With r²SCAN+rVV10, we obtain for W(NtBu)2(NMe2)2 adsorbed on bare monoclinic HfO2(-111) (coverage 0.57 per nm², intact) a length of the shortest adsorbate-to-surface N-Hf bond of 2.43 angstrom, a length of the shortest adsorbate-to-surface W-O bond of 2.10 angstrom, a maximum adsorption-induced W–N bond length change of 0.175 angstrom, a maximum adsorption-induced C–N bond length change of 0.047 angstrom and a maximum adsorption-induced C–H bond length change of -0.011 angstrom.